DFT results

Ga$_{3}$Zn$_{4}$NiSr$_{2}$ (space group P$\bar{4}$m2, tetragonal)
functional: r2SCAN
average net Bader charge per Sr atom: 1.37 e
average net Bader charge per Ni atom: -0.42 e
average net Bader charge per Zn atom: -0.24 e
average net Bader charge per Ga atom: -0.45 e